With HSE06 hybrid DFT, we obtain for the neutral Nb vacancy in Mo6 Nb1 W1 in P4/mmm (32-atom cell, chemical potentials of the pure elements) (remark: doubtful: it includes the strain energy of another functional's geometry) a formation energy of 4.68 eV.